First-principles data

[DFT (r2SCAN)] hafnium(IV) oxide (Pca21), H_i-Zr_Hf associate: association energy for Zr_Hf× + H_i• -> (Zr_Hf-H_i)• (positive = bound) = 0.00 eV, association energy for Zr_Hf× + H_i′ -> (Zr_Hf-H_i)′ (positive = bound) = 0.07 eV